Simulation summary

DFT-LDA predicts that Pd2Ni2GeSi3 (Pm) (+1.5% biaxial strain in the (010) plane) has a DOS near E_F (about ±0.2 eV) of 0.271 states/eV per atom, a strain energy of 3.102 meV/atom and a half-trace of the in-plane stress tensor (compression negative) of 1.845 GPa.
GGA-PBEsol gives MnBi (P63/mmc) (at 4.5 GPa) (remark: doubtful: the average over energy may be far from the value at the Fermi level itself, and can even change the other way) a DOS near E_F (about ±0.2 eV) of 0.601 states/eV per atom, an average Fermi velocity of 4.826 10⁵ m/s and a degree of spin polarisation around E_F of -6.47 %.
DFT-LDA gives Sr2CuO4 (I4/mmm) (+3% strain along [001], no Poisson relaxation) (remark: doubtful) a DOS near E_F (about ±0.2 eV) of 0.470 states/eV per atom.
GGA-PBE predicts that Mn2AlGa2 (Cmmm) has a DOS near E_F (about ±0.2 eV) of 0.586 states/eV per atom, a degree of spin polarisation around E_F of -24.72 % and a maximum local spin moment of 2.756 μ_B.